First-principles data

When Cl occupying the oxygen site in amorphous 3:2:1 In-Ga-Zn oxide (at an O site originally bonded to Ga at 1.86 Å, Ga at 1.95 Å, In at 2.15 Å) is calculated with HSE06 (relaxed in HSE06) (remark: a learned potential made the glass; not checked against measurements; one site in one model; includes a lasting rearrangement of the glass), the charge-state transition level (+1/−1) under the CBM is -1.15 eV.
We ran r²SCAN+rVV10 on wz-Al0.67Sc0.33N:Zn,Si with 2.08% Zn and 2.08% Si as percentages of all cation sites (stress-free, one quasi-random Al30Sc16SiZnN48 cell, single domain) (remark: not checked against measurements) and found that its elastic stiffness C11 is 310 GPa, its elastic stiffness C12 is 150 GPa, its elastic stiffness C13 is 133 GPa, its elastic stiffness C33 is 210 GPa and its elastic stiffness C44 is 100 GPa.
We ran r²SCAN on r²SCAN+rVV10 geometries on a Hf atom (in C5H5Hf; bonded to 5 C, and to 3 O of the surface) of the adsorbed product of the step O-H* + (O)2Hf(C5H5)(NMe2)* → (O)3Hf(C5H5)* + HNMe2 (earlier: HfCp(NMe2)3 binds at O-H and loses NMe2 as HNMe2, then the grafted group loses NMe2 as HNMe2 to another O-H) on a-SiO2 with OH coverage of 4.1 nm⁻² (coverage 0.69 per nm²) (remark: one small patch, and a learned potential made the glass; the surface is metastable, as it has a lower form; the product may have lower forms) and found that its ground-state Bader charge of Hf is 2.48 e, its net Bader charge of the core-ionized hafnium atom, core-hole charge included is 2.53 e and its change in adsorbate Bader electron population from the ground state to the core-hole state (overestimates electron transfer) is 0.51.
When YNiSi (space group Pnma) (r2SCAN structure, axes b < a < c) is calculated with DFT-r2SCAN, the (ρ₀λ)_a, constant mean free path is 23.7 ×10⁻¹⁶ Ω m², the ρ₀λ product along b (constant mean free path approximation) is 9.91 ×10⁻¹⁶ Ω m², the (ρ₀λ)_c, constant mean free path is 21.7 ×10⁻¹⁶ Ω m² and the ρλ (constant λ, from direction-averaged σ) is 15.9 ×10⁻¹⁶ Ω m².
When the splitting of a free, rearranged NiOBr⁺ ion into neutral NiO and a singly charged bromine cation is calculated with ωB97M-V//ωB97X-D3(BJ) (remark: not checked against measurements), the fragmentation energy at 0 K is 4.84 eV.
When wz-Al0.75Sc0.25N:Ca,Zr with 4.17% Ca and 4.17% Zr as percentages of all cation sites (stress-free, one quasi-random Al32Sc12Zr2Ca2N48 cell, single domain) is calculated with r²SCAN+rVV10 (remark: not checked against measurements), the elastic stiffness C11 is 298 GPa, the elastic stiffness C12 is 148 GPa, the elastic stiffness C13 is 129 GPa, the elastic stiffness C33 is 226 GPa and the elastic stiffness C44 is 96 GPa.
We ran rev-vdW-DF2//r²SCAN+rVV10 on the reaction HfCpCl3 → C5H4Cl3Hf* + H* (by C-H scission, with the H going to the surface's N; HfCpCl3 = trichloro(cyclopentadienyl)hafnium) on clean TiN(100) surface (1.16 nm² cell) (remark: r2SCAN+rVV10 missed its lab check on barriers) and found that its activation energy from the adsorbed state is 1.01 eV and its transition-state level, with the zero of energy at the separated reactants is -1.24 eV.
We ran PBE0-D3(BJ) on gaseous Ti(MeCp)H3 and found that its permanent electric dipole moment is 2.26 D, its highest occupied molecular orbital eigenvalue, ε_HOMO is -7.53 eV, its calculated HOMO-LUMO separation is 5.64 eV, its ZPE correction to the electronic energy is 342.7 kJ mol⁻¹, its standard molar entropy at 298 K is 366 J/(mol K) and its harmonic frequency of the strongest IR band is 1682 cm^-1.
When a surface Ti atom (bonded to 7 Si, and to Cl and 2 Si of the adsorbate; 0.1 Å above the adsorbate-free surface's top heavy atom) beside reacted Si2Cl6 (split into Cl2Si2 (on Si and Ti), 3 × Cl (on Ti) and Cl (on Si and Ti)) on clean C54-TiSi2(001) slab (coverage 0.64 per nm²) is calculated with RPBE ΔSCF on r²SCAN+rVV10 geometries (remark: its lab check passed, but had no case like this; the thin slab distorts; the surface is metastable, as it has a lower form; other products may be lower), the Ti 2p3/2 relative binding energy (substrate line set to zero) is 0.60 eV.
When the gas-phase formation of MoF5I and HF from MoF6 and HI by protonolysis is calculated with transition-state theory with Eckart tunneling on ωB97M-V//ωB97X-D3(BJ) (remark: this method missed its lab check on rates), the log10 of the fraction of collisions leading to reaction at 100 °C (high-pressure limit) is -18.6, the log10 of the fraction of collisions leading to reaction at 200 °C (high-pressure limit) is -15.4, the log10 of the fraction of collisions leading to reaction at 300 °C (high-pressure limit) is -13.3 and the log10 of the fraction of collisions leading to reaction at 400 °C (high-pressure limit) is -11.8.
We ran r²SCAN-D4//ωB97X-D3(BJ) on the gas-phase dissociative ionization e⁻ + ZnEt2(NH3) → ZnEt2 + NH3⁺ + 2 e⁻ (remark: not checked against measurements) and found that its thermodynamic energy threshold E_thr at 0 K is 10.27 eV.
We ran r²SCAN with half a core hole on an O atom (neighbours Ga at 1.84 Å (which has 5 O), Zn at 1.97 Å (4 O), In at 2.10 Å (4 O)) in amorphous InGaZnO4 (defect-free, quenched sample 6, 1 eV broadening, energy scale calibrated to ZnO's measured peak) (remark: not checked against measurements; a learned potential made the glass) and found that its O K-edge absorption intensity at the top of peak 1 of 4 (as a cross section) is 0.98 Mb, its absolute height of the 2nd of 4 peaks in the oxygen K-edge absorption spectrum is 0.89 Mb, its photoabsorption cross-section σ at the 3rd of 4 O K-edge peaks is 0.69 Mb and its oxygen K-edge X-ray absorption cross section at peak 4 of 4 is 0.56 Mb.
When a free-standing (100) film of 8 cation layers cut from tetragonal (P42/nmc) HfO2 (indexed on a 3.6 × 3.6 × 5.2 Å cell, with 1 H2O taken up on each face per 37 Å² cell) is calculated with one-shot HSE06 on r²SCAN+rVV10 orbitals and geometries (remark: not checked against measurements), the relative energy of the parent bulk polymorph, referenced to bulk monoclinic P21/c is 155.5 meV per cation.
When an O atom (bonded to 1 Ga and 2 Zn; 2.59 Å from the defect) at interstitial H (charge -1; as H on metal; nearest metals Zn at 1.7 Å, In at 1.8 Å, Zn at 2.6 Å, Zn at 3.1 Å and Ga at 3.2 Å) in amorphous In-Ga-Zn oxide (In:Ga:Zn = 5:1:3) is calculated with LAK on r²SCAN geometries (remark: such values missed their lab check; a learned potential made the glass; usually not the lowest form at this charge), the ¹⁷O quadrupole coupling constant (C_Q) is 3.50 MHz.
We ran transition-state theory on rev-vdW-DF2//r²SCAN+rVV10 on the etch step (*C)3SiH + HCl(g) → (*C)3SiCl + H2(g) (HCl replacing H) on H/4H-SiC(0001) at a coverage of one H on every surface Si site (0.98 nm² cell) (remark: r2SCAN+rVV10 missed its lab check on barriers; on the hexagonally stacked one of this polytype's two terraces) and found that its log10(r/s⁻¹) for barrier crossing per vacant site from the gas at 1 Torr and 25 °C is -22.2, its log10(r/s⁻¹) for barrier crossing per vacant site from the gas at 1 Torr and 250 °C is -11.4, its log10(r/s⁻¹) for barrier crossing per vacant site from the gas at 1 Torr and 600 °C is -5.6 and its decadic logarithm of the barrier-crossing rate constant in s⁻¹ from the adsorbed state at 25 °C is -15.4.
When thermal ALD of Ni2Si on Ni-terminated δ-Ni2Si(100) (axes b < a < c) from NiCp2, then SiH3N(CH3)2 (doses: 10 Pa for 2 s then 100 Pa for 10 s, with 5 s purges) is calculated with a mean-field microkinetic model on optB88-vdW//rev-vdW-DF2 (worse than guessing on published processes) (remark: this model missed its lab check; the model has no sink for the precursor's carbon, so any that stays limits growth; saturation is unsure, as dense layers rebuild the surface; no growth of Ni2Si, with solid C favoured; that may be false, as this functional puts deposition too far uphill), the net per-cycle Ni growth at 400 °C is 0.00 atoms/nm² and the net per-cycle Si growth at 400 °C is 0.00 atoms/nm².
We ran DFT-r2SCAN on BaIr2B2 (space group I4/mmm) (r2SCAN structure) and found that its specific Sharvin conductance, (001) plane is 0.201 ×10¹⁵ S/m², its specific Sharvin conductance, (100) plane is 0.291 ×10¹⁵ S/m², its specific Sharvin conductance, (110) plane is 0.312 ×10¹⁵ S/m², its specific Sharvin conductance, (101) plane is 0.286 ×10¹⁵ S/m² and its specific Sharvin conductance, (111) plane is 0.307 ×10¹⁵ S/m².
When the TaH2Cl2⁻ + Cl dissociation channel of electron attachment to an isolated TaH2Cl3 molecule is calculated with r²SCAN-D4//ωB97X-D3(BJ) (remark: not checked against measurements), the thermodynamic energy threshold E_thr at 0 K is 2.97 eV.
We ran PBEsol + non-self-consistent spin-orbit coupling on rescaled r²SCAN geometries on a free-standing 0.63 nm thick (100) film of W (space group Im-3m) (4 atomic layers, 300 K, current along [011]) (remark: not checked against measurements; functionals differ widely on its moments) and found that its ballistic Landauer conductance per unit width at μ − EF = -0.2 eV is 5.01 G₀/nm, its ballistic Landauer conductance per unit width at μ − EF = -0.1 eV is 5.37 G₀/nm, its ballistic Landauer conductance per unit width at μ − EF = +0.1 eV is 6.40 G₀/nm and its ballistic Landauer conductance per unit width at μ − EF = +0.2 eV is 6.21 G₀/nm.
We ran DFT-r2SCAN on phosphorus incorporated on the oxygen sublattice in bixbyite indium oxide (space group #206) (net spin 1 μB at charge +4 and 0 μB at charge +3) (remark: it has rearranged away from the named sites; one charge is never the lowest (negative U); the host also self-traps holes; such barriers missed their lab check, and real ones can be far lower) and found that its ΔEb for hole capture, q = +3 (classical, from potential energy curves along the configuration coordinate) is 0.00 eV and its Marcus barrier for hole capture in charge state +3 is 0.00 eV.
We ran r²SCAN+rVV10 on Ti_5 cluster on monolayer WS2 (lowest flat-lying form) and found that its minimum intra-cluster Ti-Ti bond length is 2.71 Å, its shortest adsorbate–S(surface) distance is 2.25 Å, its sum of the Bader charges of the cluster atoms is 4.31 e, its cluster net spin magnetic moment from Hirshfeld analysis is 0.0 μ_B and its adhesion energy from a single-point free-cluster reference at the supported geometry (positive if bound) is 8.71 eV.
We ran PBE0-D3(BJ) on gaseous GaI and found that its permanent electric dipole moment is 2.66 D, its highest occupied molecular orbital eigenvalue, ε_HOMO is -7.06 eV, its calculated HOMO-LUMO separation is 5.15 eV, its ZPE correction to the electronic energy is 1.3 kJ mol⁻¹, its standard molar entropy at 298 K is 260 J/(mol K) and its harmonic frequency of the strongest IR band is 212 cm^-1.
We ran DFT-r2SCAN on an O atom (bonded to 1 In, 1 Ga and 2 Zn; 3.43 Å from the defect) at interstitial H (charge -1; as a hydroxyl; nearest metals Zn at 2.4 Å, Zn at 2.4 Å, Zn at 2.6 Å, Zn at 2.7 Å and In at 2.7 Å) in amorphous 1:3:6 indium-gallium-zinc oxide (remark: not checked against measurements; a learned potential made the glass; it may ionize in a larger cell; metals trap two of the electrons, and in HSE06 such forms are almost never as stable as charge +1; without the cell's charged background, about 0.2 eV higher per unit of positive charge; with the core hole its sign may differ) and found that its O 1s XPS binding energy shift (initial-state approximation) referenced to the mean of all O sites in the defect-free film is 0.51 eV and its initial-state ΔBE(O 1s) vs. the same atom without the defect is -0.01 eV.
When polar orthorhombic (Pca21) ZrO2 with Ca on 3.12% of the cation sites and compensating vacancies on 1.56% of the O sites ((001) film at -3% biaxial strain, one quasi-random Zr31CaO63 cell, uniform polarization reversal through the tetragonal structure) is calculated with r²SCAN+rVV10, the V/N_cation at the transition state is 32.68 Å3 and the calculated bandgap (at the transition state) is 4.18 eV.
When a free-standing (001) film of 6 cation layers cut from polar orthorhombic (Pca21) ZrO2 (polar axis c, with 4 H2O taken up on each face and 1 × (H⁺ taken off on the positive face and H⁺ added on the negative face) per 27 Å² cell) is calculated with PBEsol on r²SCAN+rVV10 geometries (remark: not checked against measurements), the surface energy γ (mean of both faces, relative to the crystal and free H2O at 0 K) is -1.11 J m-2, the ΔE vs. bulk m-phase (P21/c) and free H2O at 0 K is -255.6 meV per cation and the relative energy of the parent bulk polymorph, referenced to bulk monoclinic P21/c is 52.3 meV per cation.
We ran ωB97M-V/SMD//B3LYP-D4 with 12 explicit outer waters on the aqueous half-reaction [Cu(C2O4)2(H2O)]²⁻ + e⁻ ⇌ [Cu(C2O4)2]³⁻ + H2O (ligand, in any protonation state: oxalate) (remark: the method's mean absolute error on like measurements is 0.19 V) and found that its standard redox potential (vs. SHE) is -0.43 V.
We ran DD-r²SCAN on chromium incorporated on the gallium sublattice in β-gallium oxide (space group #12) (on the Ga site with 4 O neighbours at a mean 1.84 Å, net spin 1 μB at charge +2 and 2 μB at charge +1, in a metastable form at charge +1) (remark: such values missed their lab check) and found that its reorganization energy in charge state +2, from the optimized geometry of charge state +1 is 1.20 eV, its Huang–Rhys S of the final charge state +2 after a vertical transition at the geometry of charge state +1 is 23, its effective vibrational quantum ħΩ at charge +2 along the generalized coordinate Q between charge states +2 and +1 is 47 meV, its reorganization energy in charge state +1, from the optimized geometry of charge state +2 is 1.30 eV, its Huang–Rhys S of the final charge state +1 after a vertical transition at the geometry of charge state +2 is 25 and its effective vibrational quantum ħΩ at charge +1 along the generalized coordinate Q between charge states +2 and +1 is 48 meV.
We ran rev-vdW-DF2 on the reaction Ir(CH2CHCHCH2)(Cp)* → Ir(CH2CHCCH2)(Cp)* + H* on Ir(111) (remark: this method missed its lab check) and found that its Ea from the adsorbed reactant is 0.28 eV and its saddle-point energy with respect to the gaseous reactant is -0.74 eV.
We ran ωB97X-D3(BJ) on the gas-phase ligand exchange ZrF4 + Al(CH3)2Cl → ZrClF3 + Al(CH3)2F and found that its new Zr–Cl bond length in the first product is 2.34 Å, its Mayer bond order of the new Zr-Cl bond in the first product is 1.04, its q_Hirshfeld(Zr) in product 1 is 0.96 e, its r_Al–F (new bond in product 2) is 1.67 Å, its Mayer bond order between the newly bonded Al and F atoms in the second product is 1.06 and its net charge on Al in the second product from Hirshfeld population analysis is 0.65 e.
We ran RPBE on a single Ni adatom on Ta(110) (unreacted with the surface) (remark: the same calculation in r2SCAN+rVV10 missed its lab check) and found that its binding energy relative to the free atom (positive = bound) is 4.54 eV.
We ran B2GP-PLYP-D3(BJ)//ωB97X-D3(BJ) on the gas-phase dissociative ionization e⁻ + CFClI2 → CFI2 + Cl⁺ + 2 e⁻ (remark: this method's mean absolute error is over its lab check's limit) and found that its thermodynamic energy threshold E_thr at 0 K is 15.93 eV.
When an O atom (neighbours Ga at 1.90 Å (which has 3 O), In at 2.07 Å (5 O), In at 2.33 Å (6 O), In at 2.40 Å (5 O); 2.42 Å from the defect) at an O vacancy (charge 0; the missing O was bonded to 2 In and 1 Ga; nearest metals Ga at 1.6 Å, In at 1.8 Å, In at 1.9 Å, In at 3.1 Å and Ga at 3.3 Å) in amorphous 4:2:3 indium-gallium-zinc oxide is calculated with r²SCAN with half a core hole (remark: such values missed their lab check; a learned potential made the glass), the O K-edge XAS onset shift vs. the same atom in the defect-free structure is -0.55 eV and the change in oxygen K-edge X-ray absorption centroid energy from that of the same atom without the defect is -0.35 eV.